DFT results

Formula; System; Functional; Remark; Result
monoclinic hafnia; molybdenum interstitial (Mo_i), charge -1, spin 1/2, about C1 symmetry, nucleus: O with 4 Hf at 2.12 to 2.33 Å and 1 Mo at 2.36 Å, 2.36 Å from the atom with the most spin; PBEsol on HSE06 geometries; -; "isotropic ¹⁷O hyperfine coupling a -9.70 MHz; axial ¹⁷O hyperfine coupling b (A∥ = a + 2b) 0.95 MHz; quadrupole coupling eQVzz/h of ¹⁷O -1.48 MHz; net spin on the atom (in its Voronoi cell) 0.027 electrons"
α-quartz silica; complex of nitrogen on the oxygen site and magnesium on the silicon site (N_O–Mg_Si), charge +1, spin 1, about C1 symmetry, nucleus: O with 1 N at 1.25 Å and 1 Si at 1.83 Å, 1.25 Å from the atom with the most spin; r2SCAN on HSE06 geometries; in a test radical the isotropic part was over 25% off the all-electron value; "isotropic ¹⁷O hyperfine coupling a -38.5 MHz; axial ¹⁷O hyperfine coupling b (A∥ = a + 2b) 22.0 MHz"